TlCO3 in R-3 by DFT (r2SCAN) -> average Bader charge of Tl 1.32 e, average Bader charge of C 2.35 e, average Bader charge of O -1.23 e
lindgrenite (Cu3Mo2O8(OH)2) by r²SCAN+U -> average Bader charge of Cu 1.33 e, average Bader charge of Mo 2.77 e, average Bader charge of O -1.08 e, average Bader charge of H 0.62 e
Ca2Fe7O11 in C2/m by r²SCAN+U -> average Bader charge of Ca 1.58 e, average Bader charge of Fe 1.68 e, average Bader charge of O -1.36 e
Au6Zn5Al in C2/m by DFT (r2SCAN) -> average Bader charge of Au -0.83 e, average Bader charge of Zn 0.61 e, average Bader charge of Al 1.93 e
CsSrVBr6 in P312 by r²SCAN+U+rVV10 -> average Bader charge of Cs 0.87 e, average Bader charge of Sr 1.59 e, average Bader charge of V 1.67 e, average Bader charge of Br -0.69 e
Al3O4F in Cc by DFT (r2SCAN) -> average Bader charge of Al 2.60 e, average Bader charge of O -1.71 e, average Bader charge of F -0.94 e
Mg3VO4 in Cmmm by r²SCAN+U -> average Bader charge of Mg 1.75 e, average Bader charge of V 1.45 e, average Bader charge of O -1.67 e
Cs4B9S9 in P-1 by DFT (r2SCAN) -> average Bader charge of Cs 0.84 e, average Bader charge of B 0.89 e, average Bader charge of S -1.26 e